Calculated properties

compound, system, functional, remark, thermochemical threshold E_th(0 K) [eV]
gas-phase dissociative ionization e⁻ + BaMe → Ba⁺ + CH3 + 2 e⁻, -, CCSD(T)//ωB97X-D3(BJ), not checked against measurements, 6.88
the gas-phase dissociative ionization e⁻ + ZnCl(NEtMe) → Zn(NEtMe) + Cl⁺ + 2 e⁻, -, ωB97M-V//ωB97X-D3(BJ), not checked against measurements, 17.64
gas-phase dissociative electron attachment e⁻ + Si(NMe2)(OMe)3 → Si(OMe)3 + NMe2⁻, -, ωB97M-V//ωB97X-D3(BJ), not checked against measurements, 3.99
"reaction CF2ClCF2Cl(g) + e⁻ → CF2ClCF2⁻(g, weakly bound fragment complex) + Cl(g)", "parent molecule: 1,2-dichlorotetrafluoroethane", ωB97M-V//ωB97X-D3(BJ), not checked against measurements, 1.14
electron-impact ion-pair formation from gas-phase ScCl3(PH3) producing ScCl3⁻ and PH3⁺, -, B2GP-PLYP-D3(BJ)//ωB97X-D3(BJ), not checked against measurements, 8.93
gas-phase dissociative ionization e⁻ + tBuNH2 → (CH3)2CNH2 + CH3⁺ + 2 e⁻, parent molecule: tert-butylamine, r2SCAN-D4//ωB97X-D3(BJ), -, 13.18
the gas-phase dissociative ionization e⁻ + Ge(dmamp)2 → Ge(dmamp)⁺ + dmamp + 2 e⁻, dmamp: 1-dimethylamino-2-methyl-2-propoxo, r2SCAN-D4//ωB97X-D3(BJ), not checked against measurements, 8.98
gas-phase dissociative electron attachment e⁻ + As(OMe)3 → As(OMe)2 + OCH3⁻, -, ωB97M-V//ωB97X-D3(BJ), not checked against measurements, 1.80
gas-phase EI fragmentation SnHF + e⁻ → [SnF]⁺ + H + 2e⁻, -, ωB97M-V//ωB97X-D3(BJ), not checked against measurements, 9.77
gas-phase dissociative ionization e⁻ + Ir(Me-amd)(cod) → Ir(cod)⁺ + Me-amd + 2 e⁻, "Me-amd: N,N'-dimethylacetamidinato, cod: 1,5-cyclooctadiene", PBE0-D3(BJ)//ωB97X-D3(BJ), not checked against measurements, 10.52
gas-phase dissociative electron attachment e⁻ + Y(vinyl)Cl2 → Y(vinyl)Cl + Cl⁻, -, PBE0-D3(BJ)//ωB97X-D3(BJ), not checked against measurements, 1.78
the gas-phase dissociative electron attachment e⁻ + Hf(OMe)4(NHMe2) → Hf(OMe)4⁻ + HNMe2, -, B2GP-PLYP-D3(BJ)//ωB97X-D3(BJ), not checked against measurements, 1.64